| Crystal | Case | Theory | Remark | Lower limit of log10 of the uptake-rate ratio Mo(110)/SiOCH at 150 °C | Upper estimate of log10 of the uptake rate on Mo(110) relative to SiOCH at 150 °C |
|---|---|---|---|---|---|
| pristine Mo(110) against a methylated amorphous SiO2 model of SiOCH bearing 2.8 Si-CH3 and 1.4 OH groups per nm² | initial uptake of bis(ethylcyclopentadienyl)ruthenium after the inhibitor pyridine (100 Pa; a layer with a one-molecule gap in each cell wherever it stays), partial pressure of the precursor: 10 Pa | transition-state theory on optB88-vdW//r2SCAN+rVV10 (no better than guessing on published processes) | r2SCAN+rVV10 missed its lab check on sticking probabilities; first steps on ideal surfaces, not a film's selectivity; one patch of a glass that a learned potential made; the limits are for a further step that takes 1 s or no time; the slab may have a lower form; this approach missed its lab check on selectivity; uptake on Mo(110) may be too high; uptake on SiOCH may be too high | 11.0 | 14.7 |